Q: What does r2SCAN give for Ti3Ag2Ge3 (space group C2/m, No. 12)?
A: The density is 7.27 g/cm³, the energy above competing phases is 64 meV/atom, the cohesive energy is 4.36 eV/atom and the states at Fermi level is 0.47 per eV per atom.

Q: What does r²SCAN+rVV10 give for Y3RuSb6 (space group P21/c, No. 14)?
A: The density is 6.44 g/cm³, the energy above competing phases is 92 meV/atom, the cohesive energy is 4.49 eV/atom and the states at Fermi level is 0.26 per eV per atom.

Task: estimate the r2SCAN result for marcasite cobalt disulphide.
Answer: density 4.73 g/cm³, energy above competing phases -25 meV/atom, cohesive energy 4.00 eV/atom and states at Fermi level 0.33 per eV per atom
As measured, CoS2 (Pa-3) has a density of 4.8213 g/cm³ (300 K).

Task: estimate the r²SCAN+rVV10 result for ScGaTe2Se (space group Cmc21).
Answer: density 5.15 g/cm³, energy above competing phases 41 meV/atom and cohesive energy 4.04 eV/atom

Task: estimate the r2SCAN result for ScTi5N6 (space group C2/m, No. 12).
Answer: density 5.23 g/cm³, energy above competing phases 9 meV/atom, cohesive energy 6.66 eV/atom and states at Fermi level 0.36 per eV per atom

Task: estimate the r²SCAN+rVV10 result for ZrAsF (space group P21/c).
Answer: density 6.02 g/cm³, energy above competing phases 95 meV/atom, cohesive energy 5.62 eV/atom and states at Fermi level 0.18 per eV per atom

Task: estimate the r2SCAN result for NbRuSn (space group F-43m, No. 216).
Answer: density 8.76 g/cm³, cohesive energy 5.52 eV/atom and states at Fermi level 1.518 per eV per atom

Task: estimate the r2SCAN result for BaNdV2O6 (space group P4/mmm).
Answer: density 6.72 g/cm³, energy above competing phases 25 meV/atom and states at Fermi level 0.30 per eV per atom